Computed values

| compound | symmetry | method | result |
|---|---|---|---|
| Li-Sc-Ir compound LiSc2Ir | Fm-3m | r²SCAN | average Bader charge of Li 0.81 e; average Bader charge of Sc 1.41 e; average Bader charge of Ir -3.64 e |
| potassium lanthanum uranium sulfide K2LaUS4 | P2/m | r²SCAN+rVV10 | average Bader charge of K 0.80 e; average Bader charge of La 1.89 e; average Bader charge of U 1.94 e; average Bader charge of S -1.36 e |
| Sr4V2O9 | P-3c1 | r²SCAN | average Bader charge of Sr 1.60 e; average Bader charge of V 2.36 e; average Bader charge of O -1.24 e |
| sodium chromium titanium selenide Na3Cr2TiSe6 | C2/m | r²SCAN | average Bader charge of Na 0.85 e; average Bader charge of Cr 1.29 e; average Bader charge of Ti 1.65 e; average Bader charge of Se -1.13 e |
| Hf-Au compound Hf2Au | I4/mmm | r²SCAN | average Bader charge of Au -1.52 e |
| scandium cobalt germanide Sc4Co7Ge6 | Im-3m | r²SCAN | average Bader charge of Sc 1.59 e; average Bader charge of Co -0.41 e; average Bader charge of Ge -0.58 e |
| barium strontium oxide Ba3SrO4 | Cmmm | r²SCAN | average Bader charge of Ba 1.47 e; average Bader charge of Sr 1.56 e; average Bader charge of O -1.49 e |
| W-Pd-Cu compound WPd6Cu5 | Cmmm | r²SCAN | average Bader charge of W 1.15 e; average Bader charge of Pd -0.35 e; average Bader charge of Cu 0.19 e |
| Zr-Mn-In compound Zr2MnIn | Pmma | r²SCAN | average Bader charge of Zr 0.92 e; average Bader charge of Mn -0.82 e; average Bader charge of In -1.02 e |
| La-In-Sn compound La8In3Sn | Pmmn | r²SCAN | average Bader charge of La 0.90 e; average Bader charge of In -1.77 e; average Bader charge of Sn -1.91 e |
| lithium silver plutonium bromide LiAgPuBr6 | P-31c | r²SCAN+U | average Bader charge of Li 0.91 e; average Bader charge of Ag 0.60 e; average Bader charge of Pu 2.09 e; average Bader charge of Br -0.60 e |
| Ca-Ga compound Ca5Ga6 | Cmmm | r²SCAN | average Bader charge of Ca 1.36 e; average Bader charge of Ga -1.13 e |
| yttrium hafnium silicide Y2HfSi2 | P4/mbm | r²SCAN | average Bader charge of Y 1.52 e; average Bader charge of Hf 0.55 e; average Bader charge of Si -1.80 e |
| C10H23NO4 | P-1 | r²SCAN+rVV10 | average Bader charge of C 0.06 e; average Bader charge of H 0.24 e; average Bader charge of O -1.29 e; average Bader charge of N -1.03 e |
| LaYIr2Ge4 | Immm | r²SCAN | average Bader charge of La 1.60 e; average Bader charge of Y 1.71 e; average Bader charge of Ir -1.32 e; average Bader charge of Ge -0.17 e |
| radium magnesium ruthenium oxide Ra2MgRuO6 | Fm-3m | r²SCAN | average Bader charge of Ra 1.64 e; average Bader charge of Mg 1.77 e; average Bader charge of Ru 2.18 e; average Bader charge of O -1.20 e |
| La-Ir-Au compound La3IrAu | P-1 | r²SCAN | average Bader charge of La 1.25 e; average Bader charge of Ir -2.06 e; average Bader charge of Au -1.68 e |
| europium indium chloride EuInCl3 | Cmcm | r²SCAN+rVV10 | average Bader charge of Eu 1.59 e; average Bader charge of In 0.80 e; average Bader charge of Cl -0.79 e |
| Ca-Mg-Cu compound CaMg2Cu9 | R-3m | r²SCAN | average Bader charge of Ca 1.38 e; average Bader charge of Mg 1.55 e; average Bader charge of Cu -0.50 e |
| rubidium strontium cadmium bromide RbSrCdBr5 | C2/c | r²SCAN+rVV10 | average Bader charge of Rb 0.87 e; average Bader charge of Sr 1.59 e; average Bader charge of Cd 1.04 e; average Bader charge of Br -0.70 e |
| Ca5PtGe2 | I4/mcm | r²SCAN | average Bader charge of Ca 1.29 e; average Bader charge of Pt -2.64 e; average Bader charge of Ge -1.89 e |
| KCsSiTe2Se | C2/m | r²SCAN+rVV10 | average Bader charge of Cs 0.79 e; average Bader charge of K 0.82 e; average Bader charge of Si 1.38 e; average Bader charge of Te -0.85 e; average Bader charge of Se -1.29 e |
| Ni-Pd-Bi compound NiPd12Bi3 | P4/mmm | r²SCAN | average Bader charge of Ni 0.38 e; average Bader charge of Pd -0.21 e; average Bader charge of Bi 0.71 e |
| Ti2GeC | R-3m | r²SCAN | average Bader charge of Ti 1.54 e; average Bader charge of Ge -1.03 e; average Bader charge of C -2.05 e |
| MoW2Te2Se4 | P3m1 | r²SCAN+rVV10 | average Bader charge of W 0.93 e; average Bader charge of Mo 1.09 e; average Bader charge of Te -0.33 e; average Bader charge of Se -0.58 e |
| TaNb4B6 | Cmmm | r²SCAN | average Bader charge of Ta 1.56 e; average Bader charge of Nb 1.08 e; average Bader charge of B -0.98 e |
| CuAu2PS4 | P1 | r²SCAN | average Bader charge of Cu 0.58 e; average Bader charge of Au 0.17 e; average Bader charge of P 1.24 e; average Bader charge of S -0.54 e |
| C5H3ClN2O2 | P21/c | r²SCAN+rVV10 | average Bader charge of C 0.33 e; average Bader charge of H 0.13 e; average Bader charge of O -0.48 e; average Bader charge of N -0.45 e; average Bader charge of Cl -0.17 e |
| Ca-Au-In compound CaAuIn4 | Cmcm | r²SCAN | average Bader charge of Ca 1.39 e; average Bader charge of Au -1.29 e; average Bader charge of In -0.03 e |
| C12H12Cl4N2O4 | C2/c | r²SCAN+rVV10 | average Bader charge of C 0.61 e; average Bader charge of H 0.07 e; average Bader charge of O -1.20 e; average Bader charge of N -1.27 e; average Bader charge of Cl -0.20 e |
| Ba2As2Se5 | P21 | r²SCAN+rVV10 | average Bader charge of Ba 1.47 e; average Bader charge of As 0.50 e; average Bader charge of Se -0.79 e |
| BiLaO2Cl2 | P4mm | r²SCAN | average Bader charge of La 2.14 e; average Bader charge of Bi 1.94 e; average Bader charge of O -1.29 e; average Bader charge of Cl -0.75 e |